Simulation summary

Formula	Space group	Case	Theory	Remark	Mean electron mass [electron masses]
Pb2ZrTiO6	Amm2, #38	-	GGA-PBE	doubtful	0.30
rutile-type CaBr2	P4_2/mnm, #136	-	r²SCAN	-	0.80
NaAuC2N2	R-3, #148	+1% equibiaxial strain in (0001)	r2SCAN+D4	-	0.26
Y4HfZrO10	Amm2, #38	+2.25% equibiaxial strain in (100)	r²SCAN	-	0.53
In2GeSiO7	Cm	-	LDA	-	0.29
Ba2PbSn3O9	P4/mmm, #123	-	GGA-PBE	-	0.17
Ga3Al2P3As2	R3m, #160	shear strain of +4.5% between the [0001] and [1-100] directions	GGA-PBEsol	-	0.36
CaPbTi2O6	I4mm, #107	-	GGA-PBE	doubtful	0.92